DFT results

With vdW-DF2, we obtain for PCl3 on the bare CoSi2(111) surface, terminated by a complete Si-Co-Si trilayer (coverage 0.91 per nm², reacted: split into P (on Co and Si), 2 × Cl (on Si) and Cl (on Co and Si), 3 P-Cl bonds opened) (remark: not checked against measurements; other products may be lower) a reactive adsorption energy from the gas (negative if exothermic) of -2.38 eV.

Calculations on dichlorobis(cyclopentadienyl)hafnium adsorbed on a full inhibitor layer of aniline (bound by aniline + OH* → C6H6N* + H2O; 4.2 per nm²), less one molecule per cell, on amorphous HfO2 surface with an OH density of 6.7 nm⁻² (A = 1.19 nm², P = 10 Pa) with transition-state theory on rev-vdW-DF2//r2SCAN+rVV10 (remark: not checked against measurements; one patch of a glass that a learned potential made; with estimated vibrations) yield a log10 of the equilibrium fractional coverage by the intact molecule, ignoring reactions (250 °C) of -7.3.

Calculations on the decomposition of surface-bound CH3OH to surface-bound CH3O and hydrogen adatom on W(110) with r2SCAN+rVV10//rev-vdW-DF2 (remark: the same calculation in rev-vdW-DF2 missed its lab check) yield an activation barrier from the adsorbed reactant of 0.31 eV and an energy of the transition state relative to the gas-phase reactant of -0.74 eV.

With ωB97M-V/SMD//B3LYP-D4, we obtain for the first intermediate in the aqueous cleavage of the Si-O bond of SiF3-OB(OH)3⁻ (a cluster model of borosilicate glass) by water (helped by H3PO4) (3 further explicit waters, etchant at 1 mol/L, associative path; at this point: adduct) a Si-O Wiberg bond order (bond to the leaving group) of 0.74, an intrinsic atomic orbital charge on the central Si of 2.02 e and an intrinsic atomic orbital charge on the leaving O of -0.91 e.

Calculations on a Ga atom (neighbours O at 1.82, 1.84, 1.92 and 2.04 Å; nearest metal Ga at 2.83 Å; 1.94 Å from the defect) at an O vacancy (charge +1; the missing O was bonded to 2 Ga; nearest metals Ga at 1.8 Å, Ga at 1.9 Å, Ga at 2.6 Å, Ga at 3.6 Å and Ga at 3.6 Å) in amorphous form of Ga2O3 with HSE06 on r2SCAN geometries (remark: not checked against measurements; a learned potential made the glass; the structure isn't a minimum in HSE06; this method's Ga and In couplings were 30 to 70% too small in two measured radicals; the isotropic part lacks core polarization; this form is never the stable one in HSE06) yield an isotropic ⁶⁹Ga hyperfine coupling of 240 MHz, a principal ⁶⁹Ga hyperfine value (smallest in size) of 213 MHz, a principal ⁶⁹Ga hyperfine value (middle in size) of 215 MHz and a principal ⁶⁹Ga hyperfine value (largest in size) of 291 MHz.

With DLPNO-CCSD(T)/CBS//B3LYP-D4 plus ωB97M-V/SMD solvation with no outer waters, we obtain for C3H4N2 binding to [Hg(H2O)6]²⁺ in water (giving [Hg(C3H4N2)(H2O)5]²⁺ + H2O) (ligand, in any protonation state: pyrazole) (remark: the same calculation in ωB97M-V/SMD missed its lab check; the method's mean absolute error on like measurements is 9.5 log units) a log10 of the binding constant at 25 °C of 6.2.

With transition-state theory on ωB97M-V//r2SCAN+rVV10, we obtain for the reaction C4H12NOSi* + H2 → C4H13NOSi + H* at a full inhibitor layer of bis(dimethylamino)dimethylsilane (bound by SiMe2(NMe2)2 + H* → SiC4H12N* + C2H7N; 3.1 per nm²) on amorphous Ta2O5 surface with an OH density of 4.7 nm⁻² (A = 1.27 nm², P = 10 Pa) (remark: r2SCAN+rVV10 missed its lab check on layers' densities and losses; an unconfirmed saddle; one patch of a glass that a learned potential made; the loss may only thin the layer; the slab has a lower form; with estimated vibrations) a log10 of the net rate per site in s⁻¹, ignoring competing reactions (150 °C) of -20.1, a log10 of the net rate per site in s⁻¹, ignoring competing reactions (250 °C) of -14.5, a log10 of the net rate per site in s⁻¹, ignoring competing reactions (350 °C) of -10.9 and a log10 of the net rate per site in s⁻¹, ignoring competing reactions (450 °C) of -8.5.

Calculations on RuH(PF3)3_ads on ruthenium (0001) with rev-vdW-DF2 (remark: some starts fell apart, so it may be short-lived) yield a shortest bond from adsorbate Ru to surface Ru of 2.65 Å, a shortest bond from adsorbate H to surface Ru of 1.96 Å, a longest Ru-P bond length within the adsorbate of 2.21 Å, a longest F-P bond length within the adsorbate of 1.59 Å and a Ru-H bond length within the adsorbate of 1.93 Å.

Calculations on reacted H2O2 (split into 2 × OH (on Ir)) on (2×2)-O_fcc/Ir(111) at θ_O = 0.25 (adsorption density 0.98 nm⁻²) with r2SCAN on r2SCAN+rVV10 geometries (remark: other products may be lower) yield a work function with the adsorbate of 5.67 eV.

With HSE06 on r2SCAN geometries, we obtain for a Ga atom (bonded to 4 O; 3.68 Å from the defect) at interstitial H (charge -1; as H on metal; nearest metals Ga at 1.5 Å, Ga at 2.0 Å, Ga at 3.2 Å, Zn at 3.3 Å and Ga at 3.6 Å) in a-GaZnO (Ga:Zn = 5:1) (remark: such values missed their lab check; a learned potential made the glass; usually not the lowest form at this charge; includes a lasting rearrangement of the glass) a quadrupole coupling C_Q of ⁷¹Ga of 23.2 MHz.

With LAK on r2SCAN geometries, we obtain for an O atom (bonded to 2 Ga and 2 Zn; 2.72 Å from the defect) at an O vacancy holding one H (charge -1; as H on metal; the missing O was bonded to 2 In, 1 Ga and 1 Zn; nearest metals Zn at 1.7 Å, Ga at 1.7 Å, In at 2.0 Å, In at 2.3 Å and Zn at 3.2 Å) in amorphous InGaZnO4 quenched at 3 K/ps (remark: such values missed their lab check; a learned potential made the glass; it may ionize in a larger cell; metals trap two of the electrons, and in HSE06 such forms are almost never as stable as charge +1) a quadrupole coupling C_Q of ¹⁷O of 3.34 MHz.

Calculations on rutile-type TiO2 with 4 Ge substituted for Ti per 8 formula units (one SQS realization, zero-stress geometry, s.g. Cm, axes in the parent rutile setting with a ≤ b) with DFT (LDA) (remark: not checked against measurements; the cell is polar, so this may be a frozen ferroelectric's response; undoped rutile TiO2 comes out much too soft; includes local shifts around the defects) yield an ionic polarization from formal charges of 4.6 μC/cm².

With scalar-relativistic MP2, we obtain for an isolated system of one neutral phosphorus atom and one neutral yttrium atom (lowest-lying state found, unrestricted orbitals) (remark: unlike r2SCAN's) a net number of unpaired spins (1.2 Å apart) of 0.00, a net number of unpaired spins (1.3 Å apart) of 0.00 and a net number of unpaired spins (1.5 Å apart) of 0.00.

With ωB97X-D3(BJ), we obtain for gaseous As(OH)⁻ (doublet, anion of: hydroxoarsenic) a As-O distance of 1.878 Å.

Calculations on (cyclopentadienyl)tris(dimethylamido)hafnium adsorbed on a full inhibitor layer of HCOOH (bound by HCOOH + OH* → CHO2* + H2O; 4.1 per nm²), less one molecule per cell, on amorphous SiO2 surface with an OH density of 4.1 nm⁻² (1.45 nm² supercell) with transition-state theory on optB88-vdW//r2SCAN+rVV10 (remark: not checked against measurements; one patch of a glass that a learned potential made; the slab has a lower form; with estimated vibrations) yield a Arrhenius activation energy of molecular desorption (250 °C) of 1.17 eV, a log10 of the rate constant of molecular desorption in s⁻¹ (150 °C) of 5.1, a log10 of the rate constant of molecular desorption in s⁻¹ (250 °C) of 7.8 and a log10 of the rate constant of molecular desorption in s⁻¹ (350 °C) of 9.6.

Calculations on the gas-phase reaction TiCp2Me2 + HF → TiCpMe2F + CpH with ωB97M(2)//PBE0-D3(BJ) (remark: not checked against measurements; the barrier from the reactants' complex may be much higher) yield an activation enthalpy at 298 K (one step, from separated reactants) of 87.8 kJ/mol.

Calculations on the reaction O-H* + O-Hf(C5H5)(NMe2)2* → (O)2Hf(C5H5)(NMe2)* + HNMe2 (later ligand exchange; following O-H* + HfCp(NMe2)3 → O-Hf(C5H5)(NMe2)2* + HNMe2; the grafted Hf is bonded to one O and one OH of the surface) on La2O3 (0001) (hexagonal, hydroxylated, 10.0 OH/nm²) (1.20 nm² surface cell) with r2SCAN+rVV10 (remark: not checked against measurements) yield a reaction energy (to the separated products) of 0.50 eV, a reaction energy (to the separated products, at the best site found) of 0.43 eV, a reaction energy (to the adsorbed products, before desorption) of -0.16 eV and a desorption energy of the gaseous product of 0.66 eV.

With DFT-PBEsol, we obtain for cubic Y3Ni6Ga2 (Im-3m, No. 229) (r2SCAN-relaxed structure) a product ρλ of resistivity and mean free path (constant mean free path) of 24.0 ×10⁻¹⁶ Ω m².

With HSE06 on r2SCAN geometries, we obtain for a Ga atom (bonded to 5 O and 1 H; to 6 O without the defect; 1.83 Å from the defect) at an O vacancy holding two H (charge 0; as two H on metals; the missing O was bonded to 4 Ga; nearest metals Ga at 1.6 Å, Ga at 2.1 Å, Ga at 2.3 Å, Ga at 2.3 Å and Ga at 3.2 Å) in a-InGaO (In:Ga = 1:2) (remark: such values missed their lab check; a learned potential made the glass) a quadrupole coupling C_Q of ⁷¹Ga of -12.0 MHz.

With hybrid DFT (HSE06), we obtain for V_P in zinc-blende indium phosphide (F-43m, No. 216) (charge +2, spin 1/2, about C3v symmetry, nucleus: P with 4 In at 2.51 to 2.59 Å, 2.51 Å from the atom with the most spin, mean of 6 alike) (remark: this charge is never the stable one) a net spin on the atom (in its Voronoi cell) of 0.016 electrons, a net p spin on the atom (in its PAW sphere) of 0.006 electrons and a net d spin on the atom (in its PAW sphere) of 0.001 electrons.

Calculations on the reaction HMe-amd* → Me-amd* + H* on Si-terminated MnP-type RhSi(011) (axes b < a < c) (HMe-amd: N,N'-dimethylacetamidine, Me-amd: N,N'-dimethylacetamidinate) with harmonic transition-state theory on optB88-vdW//rev-vdW-DF2 (remark: the same calculation in rev-vdW-DF2 missed its lab check on barriers) yield a log10 of the forward rate constant in s⁻¹ (200 °C) of 6.0, a log10 of the forward rate constant in s⁻¹ (300 °C) of 7.1, a log10 of the forward rate constant in s⁻¹ (400 °C) of 7.8, a log10 of the backward rate constant in s⁻¹ (300 °C, per site at unit coverages) of 5.3 and a log10 of the reaction probability per collision from the gas (300 °C) of 0.0.

With rev-vdW-DF2, we obtain for the reaction MoOCl4* → MoOCl3* + Cl* on Si-terminated Mo5Si3(110) (remark: this method puts whole depositions too far uphill; a bond is so stretched that an adsorbate may be little more than its pieces) a reaction energy (each species adsorbed separately) of -1.19 eV.

With RPBE//rev-vdW-DF2, we obtain for *CH2NCH decomposition to *CH2 + *HCN over the Ni/Si-terminated (010) facet of NiSi (lattice constants b < a < c) an activation barrier from the adsorbed reactant of 1.18 eV.

With DFT (r2SCAN), we obtain for orthorhombic ScCoB4 (Pbam, No. 55) (crystal structure from r2SCAN, cell edges c, a, b in order of increasing length) a ballistic conductance per area (across the (001) plane) of 0.370 ×10¹⁵ S/m², a ballistic conductance per area (across the (100) plane) of 0.397 ×10¹⁵ S/m², a ballistic conductance per area (across the (010) plane) of 0.391 ×10¹⁵ S/m², a ballistic conductance per area (across the (110) plane) of 0.403 ×10¹⁵ S/m², a ballistic conductance per area (across the (101) plane) of 0.375 ×10¹⁵ S/m² and a ballistic conductance per area (across the (011) plane) of 0.369 ×10¹⁵ S/m².

With LAK on r2SCAN geometries, we obtain for an O atom (bonded to 1 In and 2 Ga; 3.08 Å from the defect) at interstitial H (charge +1; as a hydroxyl; nearest metals Ga at 2.4 Å, Zn at 2.8 Å, In at 2.8 Å, In at 3.4 Å and In at 3.5 Å) in amorphous In-Ga-Zn oxide (In:Ga:Zn = 2:3:1) (remark: such values missed their lab check; a learned potential made the glass) a quadrupole coupling C_Q of ¹⁷O of 4.60 MHz.

With CCSD(T)//ωB97X-D3(BJ), we obtain for dissociative electron capture by gaseous AsOI to give AsI + O⁻ (remark: not checked against measurements) a thermochemical threshold energy at 0 K of 3.63 eV.

Calculations on the dissociation of adsorbed SiHBr into adsorbed SiH and Br on Mo/Si-terminated tetragonal MoSi2(110) with optB88-vdW//rev-vdW-DF2 (remark: not checked against measurements) yield a reaction energy (each species adsorbed separately) of -0.48 eV.

Calculations on an O atom (bonded to 3 In; to 4 In without the defect; 3.97 Å from the defect) at interstitial H (charge -1; as H on metal; nearest metals In at 1.9 Å, In at 1.9 Å, In at 3.0 Å, In at 3.1 Å and In at 3.4 Å) in a-InZnO (In:Zn = 2:1) with LAK on r2SCAN geometries (remark: such values missed their lab check; a learned potential made the glass; the structure isn't a minimum in HSE06; usually not the lowest form at this charge) yield a quadrupole coupling C_Q of ¹⁷O of -2.19 MHz.

With DFT (r2SCAN), we obtain for In-substituted m-phase HfO2 (P21/c) with an In cation fraction of 18.8% and a compensating O-vacancy fraction of 4.69% (stress-free, Hf26In6O61 SQS supercell, one configuration) (remark: not checked against measurements) a mean optical permittivity of 4.41.

With DFT (r2SCAN), we obtain for cleavage along the (110) plane of cubic nickel monoaluminide (Pm-3m, No. 221) (remark: this method missed its lab check; leaves out plastic flow and lattice trapping) a Griffith mode-I fracture toughness (lowest over the crack front's directions) of 0.86 MPa m^0.5 and a Griffith mode-I fracture toughness (highest over the crack front's directions) of 0.99 MPa m^0.5.

Calculations on In in place of one Si atom in the top plane of the Si-terminated IrSi(011) surface (axes b < a < c) with RPBE on rescaled rev-vdW-DF2 geometries (remark: the same calculation in rev-vdW-DF2 missed its lab check on pure metals) yield a substitution energy (In taken from gaseous InH3 minus 3/2 H2, Si returned to solid Si) of -1.00 eV.

Calculations on the gas-phase dissociative ionization e⁻ + C5Me5H → C5Me5 + H⁺ + 2 e⁻ (parent molecule: pentamethylcyclopentadiene) with PBE0-D3(BJ)//ωB97X-D3(BJ) yield a thermochemical threshold energy at 0 K of 16.76 eV.